Computed values

compound  space group  system  theory  remark  CBM depth below vacuum [eV]  experimental value
ZrTiO4  Pmn21  (100) surface, 3.9 Å film  PBE  -  3.4  -
In₆Se₅S  Cm, #8  two-dimensional (2D) nanosheet, 2-layer-thick film  PBE+D3(BJ)  doubtful  4.5  -
(001) LiInO₂ surface  I4₁/amd, #141  9.5 Å slab  PBE+D3(BJ)  -  4.2  -
(101̄1) ilmenite NaNbO₃ surface  -  17.9 Å slab  HSE03  -  2.4  -
(110) SrCaPBr surface  P4/mmm, #123  9.2 Å slab  PBEsol  -  2.8  -
(100) InGa₂PAs₂ surface  Imm2, #44  8.1 Å slab  PBE  -  3.8  -
(001) SnF₂ surface  P4₁2₁2, #92  10.6 Å slab  LDA  -  2.5  -
(112̄0) w-InN surface  -  5.3 Å slab  HSE06  -  4.6  InN (P63mc): electron affinity = 5.8 eV (approximate value)
SnGeO4  Cmmm  (010) surface, 9.8 Å film  PW91  -  6.2  -
(010) SrMgF₄ surface  Cmc2₁, #36  14.7 Å slab  PBE  -  1.6  -
(112̄0) ordered Ga₀.₅Al₀.₅N surface  P3m1, #156  7.9 Å slab  PBE0@PBE  -  2.9  -
MgCdTe2  P3m1  (11-20) surface, 9.1 Å film  HSE06@PBE  -  3.3  -
matlockite (PbFCl)  -  (100) facet, 4.1 Å slab  HSE06  -  2.9  -
(001) alpha-Sn surface  -  film thickness: 9.8 Å, termination: H  PBE+D3(BJ)  -  3.9  -
(001) TlI surface  Fm3̄m, #225  7.1 Å slab  revPBE  -  2.5  TlI (Cmcm): electron affinity = 3 eV
ZrPtSe₄  P2/m, #10  two-dimensional (2D) nanosheet, number of layers: 1  LDA  -  5.3  -
Sb₂Te₃  -  two-dimensional (2D) nanosheet  r2SCAN  -  4.2  -
(112̄0) Al₅PAs₃Sb surface  R3m, #160  8.2 Å slab  LDA  -  4.4  -
(100) Sr₂Ca₂Bi₂O surface  Imm2, #44  9.6 Å slab  r2SCAN  -  2.5  -
CaC2  I4/mmm  (001) surface, 6.3 Å film  HSE06  -  3.3  -
GeBiSbSe₄  R3m, #160  two-dimensional (2D) nanosheet, number of layers: 1  r²SCAN+rVV10  doubtful  4.7  -
(010) ordered Sb₂Se₁.₅Te₁.₅ surface  C2/m, #12  8.3 Å slab  PBE  -  4.1  -
(110) ordered Sn₀.₅Ge₀.₅Se surface  Cmc2₁, #36  8.3 Å slab  HSE06@PBE  -  3.6  -
(112̄0) CsBrF₆ surface  R3̄, #148  11.9 Å slab  PBE+D3  -  4.3  -
(101̄1) Rb₂O surface  R3̄m, #166  7.3 Å slab  HSE06@PBE  -  1.3  -
(0001) alpha-Ga₂O₃ surface  -  9.0 Å slab  r2SCAN  -  3.5  Ga2O3 (β): electron affinity = 4 eV (bulk)
(100) ordered Sn₀.₅Si₀.₅O₂ surface  Pmn2₁, #31  5.9 Å slab  PBEsol  -  6.1  -
GaSb  -  slab cut parallel to the (112̄0) plane, thickness ≈ 8 Å, P substituted for the outermost Sb  PBE+D4  -  3.9  -
(112̄0) MgSiN₂ surface  R3̄m, #166  4.2 Å slab  PBEsol  -  3.5  -
(112̄0) NaNCO surface  R3m, #160  6.9 Å slab  PBE  -  1.5  -
(112̄0) ordered GaP₀.₅As₀.₅ surface  P3m1, #156  5.9 Å slab  HSE06@PBE  -  4.3  -
SnBiSbTe₄  R3m, #160  two-dimensional (2D) nanosheet, 2-layer-thick film  r2SCAN  doubtful  4.4  -